According to SCAN+rVV10, TaRuIrAl (space group Pmmm) has a D(E) averaged from about 0.2 eV below to about 0.2 eV above E$_F$ of 0.427 states/eV per atom and a Fermi velocity averaged over the Fermi surface of 5.319 10⁵ m/s.
According to DFT (LDA), CrIr5 (space group Cmmm) has a D(E) averaged from about 0.2 eV below to about 0.2 eV above E$_F$ of 0.851 states/eV per atom, a spin polarisation near the Fermi level of 15.85 % and a largest local magnetic moment (spin contribution) of 1.037 μ_B.